Computed values

| Compound | Space group | Case | Theory | Remark | Result |
|---|---|---|---|---|---|
| amorphous indium gallium zinc oxide with an atomic ratio of In:Ga:Zn = 1:1:2 | - | O atom (bonded to 1 In and 3 Zn; 3.31 Å from the defect) at interstitial H (charge +1; as a hydroxyl; nearest metals In at 2.5 Å, Zn at 2.5 Å, In at 2.7 Å, In at 2.7 Å and Zn at 2.7 Å) | LAK on r²SCAN geometries | such values missed their lab check; a learned potential made the glass | ¹⁷O quadrupolar coupling constant C_Q 2.21 MHz |
| amorphous indium gallium zinc oxide with an atomic ratio of In:Ga:Zn = 10:1:1 | - | In atom (bonded to 5 O; to 6 O without the defect; 2.22 Å from the defect) at an O vacancy (charge +2; the missing O was bonded to 3 In; nearest metals In at 1.9 Å, In at 2.2 Å, In at 2.6 Å, In at 3.5 Å and In at 3.7 Å) | HSE06 on r²SCAN geometries | such values missed their lab check, which had only other elements; a learned potential made the glass; the structure isn't a minimum in HSE06; includes a lasting rearrangement of the glass | ¹¹⁵In quadrupolar coupling constant C_Q -167 MHz |
| bixbyite indium oxide | - | Ta substituting for In, In(C2) site, q = +2 | r²SCAN | - | distance of the tantalum atom from its nominal lattice position 0.01 Å |
| a shorted capacitor of tetragonal (P4mm) PbTiO3 (001) between TiN(001) electrodes | - | 17 cation planes thick, ending in PbO, rock-salt TiN strained to fit the film, abrupt single-domain model | r²SCAN+rVV10 | not checked against measurements; the electrode is strained by up to 8.1% | out-of-plane lattice strain in the center of the film relative to bulk under the same in-plane strain 0.1 % |
| the gas-phase reaction NCCHO → NCCO + H | - | - | RPBE//PBE0-D3(BJ) | not checked against measurements | ΔH_rxn at 298 K 342.2 kJ/mol |
| gaseous AsN | - | name: arsenic mononitride | r²SCAN-D4//ωB97X-D3(BJ) | not checked against measurements | vertical electron affinity 0.45 eV; adiabatic EA 0.61 eV; negative-ion vertical detachment energy 0.66 eV |
| SiHBr₃* → SiBr₃* + H* on Mo(110) | - | - | rev-vdW-DF2 | it probably has a faster way to split; the saddle is mainly another motion than the bond's breaking; further bonds break past the saddle | Si-H bond length in the transition state (breaking bond) 1.49 Å; rigid-slab imaginary frequency at the first-order saddle point, given as a positive number 19 1/cm; q_Bader(ads) at the TS -0.16 e; zero-point vibrational energy correction to the forward reaction barrier 0.02 eV |
| alpha-quartz silica | P3₂21, trigonal | C substituting for Si adjacent to Ge substituting for Si, charge -1, spin 1/2, about C1 symmetry, nucleus: O with 1 C at 1.32 Å and 1 Ge at 2.00 Å, 2.0 Å from the atom with the most spin | HSE | this charge is never the stable one | PAW-sphere p spin population of the atom 0.154 electrons |
| gas-phase dissociative electron attachment e⁻ + MeNO2 → CH2NO2 + H⁻ | - | parent molecule: nitromethane | ωB97M-V//ωB97X-D3(BJ) | not checked against measurements | thermodynamic threshold energy at 0 K 3.52 eV |
| amorphous InGaZnO4 of low density (4.75 g/cm³) | - | O atom (neighbours Ga at 1.84 Å (which has 3 O), In at 2.12 Å (5 O), In at 2.13 Å (6 O); 2.94 Å from the defect) at an O vacancy (charge 0; the missing O was bonded to 2 Ga and 1 Zn; nearest metals Zn at 1.3 Å, Ga at 1.6 Å, Ga at 1.7 Å, Ga at 3.5 Å and In at 3.8 Å), 1 eV broadening, energy scale calibrated to ZnO's measured peak | r²SCAN with a full core hole | such values missed their lab check; a learned potential made the glass | O K-edge absorption threshold (taken at a cross-section of 0.25 Mb) 531.68 eV; centre of gravity of the oxygen K-edge X-ray absorption spectrum over 528–548 eV 538.42 eV; O K-edge XANES peak energy (peak 1 of 3) 533.8 eV; energy position of oxygen K-edge XANES peak 2 of 3 536.4 eV; E_peak (O K-edge absorption, peak 3 of 3) 538.3 eV |
| H/Si(001)-(2×1) | - | band of the Si-H stretch of SiH2 bonded to two Si (the higher in wavenumber of 2 such; one mode per cell) at the reacting site before the step H* + H* → H2(g) (with both atoms from the first of two neighbouring top atoms that aren't dimerised (SiH-H and GeH-H); each site atom also has an outer H), 2.4 nm² surface cell | r²SCAN+rVV10 | - | ν̃_harm 2199 1/cm; ν_anh (Morse estimate) 2120 1/cm; harmonic frequency with H replaced by D 1584 1/cm |
| surface reaction SiO(ads) → O(ads) + Si(ads) on Ru(101̄5) | - | - | r²SCAN+rVV10//rev-vdW-DF2 | the same calculation in rev-vdW-DF2 missed its lab check; the saddle has no imaginary mode on a rigid slab | forward activation barrier from the adsorbed reactant 1.25 eV; transition-state level on the energy profile, with the gas-phase reactant as zero -3.57 eV |